DFT results

GaAs (0.5 µm, 1e15 cm⁻³ doping); PBE bands matched to HSE06, with golden-rule ionisation and PBE phonon scattering in an energy-diffusion equation; electric field F at αh = 10⁴ cm⁻¹: 0.296 MV/cm